Relaxed structures from a DFT study of Ca on Ga's site next to Li on Ga's site in GaN (P63mc)

They can include metastable forms, forms that only their symmetry keeps from distorting, and reference structures, such as a clean host or a free molecule. Many lattices were held, and may come from another functional. Learned potentials proposed many of the starting structures, and made any amorphous part.

A supercell with the defect (1 Ca, 76 Ga, 1 Li and 78 N atoms, charge -2, net moment 1 μB), relaxed in HSE06:
156
Lattice="11.1438 -2.7574 5.1846 -1.592 -8.2721 10.3692 6.3679 -5.5148 -10.3692" pbc="T T T"
N 7.967 -6.533 -8.443
Ga 6.394 -7.326 -7.79
N 4.541 -4.725 -5.91
N 9.6 -7.41 -5.829
N 12.747 -7.362 -5.833
N 6.361 -7.348 -5.816
Ga 6.355 -9.185 -5.187
Ga 4.727 -6.459 -5.198
Ga 8.01 -6.538 -5.171
Ga 11.16 -6.443 -5.193
N 15.911 -9.213 -3.253
N 6.367 -9.195 -3.232
N 9.556 -9.202 -3.233
N 12.732 -9.196 -3.23
N 7.958 -6.454 -3.219
N 4.767 -6.441 -3.235
N 11.126 -6.435 -3.234
N 3.176 -3.677 -3.236
N 6.382 -3.688 -3.128
Ga 4.783 -10.119 -2.577
Ga 7.96 -10.113 -2.59
Ga 11.145 -10.119 -2.59
Ga 14.332 -10.112 -2.589
Ga 6.356 -7.354 -2.595
Ga 9.55 -7.365 -2.586
Ga 12.719 -7.353 -2.59
Ga 15.874 -7.359 -2.626
Ga 4.788 -4.589 -2.6
Ga 7.959 -4.598 -2.581
N 7.963 -10.107 -0.652
N 3.193 -1.841 -0.652
N 6.364 -12.863 -0.62
N 14.29 -10.164 -0.638
N 4.787 -10.111 -0.632
N 11.133 -10.119 -0.638
N 9.535 -7.36 -0.635
N 12.671 -7.358 -0.639
N 3.181 -7.347 -0.645
N 6.361 -7.347 -0.642
N 4.766 -4.604 -0.63
N 7.977 -4.604 -0.62
N 11.146 -4.594 -0.633
Ga 11.136 -11.958 0.004
Ga 14.314 -11.976 0.005
Ga 7.964 -11.949 0.039
Ga 3.196 -9.186 -0.005
Ga 6.379 -9.19 -0.005
Ga 9.544 -9.2 0.012
Ga 12.725 -9.196 -0.006
Ga 14.285 -6.452 -0.014
Ga 4.772 -6.434 0.003
Ga 7.953 -6.438 0.005
Ga 11.116 -6.434 0.006
Ga 3.187 -3.67 0.005
Ga 6.366 -3.68 -0.025
Ga 1.6 -0.92 0.039
Ga 4.784 -11.946 0.097
N 8.053 -11.904 1.926
N 6.392 -9.173 1.932
N 3.15 -9.146 1.93
N 6.375 -3.68 1.942
N 9.561 -14.71 1.954
N 11.176 -11.951 1.952
N 14.34 -11.956 1.958
N 4.683 -11.892 2.011
N 9.563 -9.17 1.962
N 12.735 -9.189 1.951
N 1.582 -6.417 1.951
N 4.782 -6.441 1.957
N 7.966 -6.427 1.956
N 11.143 -6.425 1.956
N 3.201 -3.699 1.956
N 9.561 -3.669 1.956
Li 6.391 -12.88 2.451
Ga 9.539 -12.855 2.574
Ga 12.746 -12.871 2.59
Ga 4.766 -10.064 2.56
Ga 7.959 -10.145 2.58
Ga 11.14 -10.114 2.585
Ga 14.325 -10.111 2.588
Ga 6.377 -7.357 2.595
Ga 3.174 -7.335 2.596
Ga 9.555 -7.347 2.598
Ga 12.736 -7.349 2.592
Ga 1.589 -4.577 2.587
Ga 4.787 -4.601 2.585
Ga 7.965 -4.59 2.585
Ga 11.153 -4.589 2.595
Ga 3.166 -1.829 2.573
Ga 6.366 -1.841 2.582
N 6.726 -13.071 4.486
N 9.632 -12.88 4.542
N 12.761 -12.868 4.537
N 1.59 -10.108 4.542
N 11.15 -10.106 4.546
N 4.778 -9.843 4.461
N 3.154 -7.296 4.548
N 6.404 -7.303 4.546
N 12.736 -7.346 4.546
N 1.582 -4.581 4.547
N 4.796 -4.607 4.543
N 7.972 -4.581 4.537
N 11.149 -4.594 4.533
N 14.341 -15.618 4.554
N 7.966 -10.108 4.555
N 9.562 -7.344 4.551
Ca 4.864 -12.001 4.934
Ga 12.741 -14.706 5.176
Ga 8.08 -11.941 5.201
Ga 11.188 -11.945 5.185
Ga 9.555 -9.182 5.181
Ga 12.738 -9.181 5.184
Ga 3.182 -9.148 5.17
Ga 6.375 -9.142 5.173
Ga 1.572 -6.413 5.19
Ga 4.783 -6.44 5.177
Ga 7.979 -6.409 5.188
Ga 11.151 -6.419 5.195
Ga 3.203 -3.71 5.18
Ga 6.379 -3.678 5.183
Ga 9.567 -3.672 5.178
N 12.678 -14.694 7.112
N 11.144 -11.941 7.141
N 3.184 -9.188 7.13
N 6.371 -9.188 7.138
N 9.548 -9.192 7.138
N 1.585 -6.433 7.141
N 4.776 -6.439 7.134
N 7.956 -6.437 7.141
N 11.127 -6.443 7.145
N 7.975 -11.946 7.154
Ga 9.561 -12.871 7.782
Ga 12.743 -12.868 7.769
Ga 1.598 -10.111 7.77
Ga 4.776 -10.13 7.77
Ga 7.956 -10.107 7.776
Ga 11.144 -10.104 7.774
Ga -0.001 -7.351 7.808
Ga 3.181 -7.358 7.776
Ga 6.365 -7.358 7.777
Ga 9.549 -7.353 7.777
N 4.776 -10.105 9.74
N 7.959 -10.111 9.733
N 11.138 -10.107 9.729
N 3.187 -7.358 9.718
N 6.359 -7.37 9.731
N 9.546 -7.362 9.733
Ga 7.964 -11.947 10.375
Ga 11.15 -11.947 10.37
Ga 3.182 -9.19 10.37
Ga 6.362 -9.201 10.374
Ga 9.549 -9.196 10.374
N 11.148 -11.941 12.321
N 6.378 -9.197 12.328
N 9.557 -9.193 12.324
Ga 7.971 -10.106 12.978
